According to r²SCAN, triclinic In₃BiTa₄O₁₆ (P1, #1) has an electron effective mass of 1.36 mₑ.
According to N12, ZrGeO4 (Cmmm) has an electron effective mass of 0.41 mₑ.
According to PBEsol+D3(BJ), Mg4SnSiO8 (I-4) has an electron effective mass of 0.38 mₑ.
At the r2SCAN+SOC level, trigonal InBAl₆N₈ (P3m1, #156) shows an electron effective mass of 0.49 mₑ.
At the r2SCAN+D4 level, triclinic Ag₂InAlSeS₃ (P1, #1) shows an electron effective mass of 0.18 mₑ.
At the GGA-PBEsol level, monoclinic ScAsSe₃ (P2₁/m, #11) (remark: doubtful) shows an electron effective mass of 0.59 mₑ.
According to r²SCAN, tetragonal In₂Ga₂AlP₅ (I4̄m2, #119) has an electron effective mass of 0.21 mₑ.
According to GGA-PBEsol, monoclinic PbHg₂MgTe₂S₂ (C2, #5) has an electron effective mass of 0.29 mₑ.
At the rVV10 level, monoclinic In₂SnCl₂Br₂ (C2/m, #12) shows an electron effective mass of 0.48 mₑ.
According to HSEsol, tetragonal Ag₂TlPO₄ (I4̄2m, #121) has an electron effective mass of 0.51 mₑ.
At the r²SCAN level, tetragonal MgCu₂SiSe₄ (I4̄2m, #121) shows an electron effective mass of 0.16 mₑ.
According to GLLB-SC, trigonal Cd₃MgSe₂Te₂ (P3m1, #156) has an electron effective mass of 0.13 mₑ.
According to r²SCAN, monoclinic BaMgTeSe (Pm, #6) (remark: doubtful) has an electron effective mass of 0.54 mₑ.
At the r²SCAN level, YSi2TaO8 (I-4m2) shows an electron effective mass of 2.10 mₑ.
According to r²SCAN, LaY3O4F4 (I4mm) has an electron effective mass of 1.57 mₑ.
At the BEEF-vdW level, rhombohedral YInSe₃ (R3c, #161) shows an electron effective mass of 0.24 mₑ.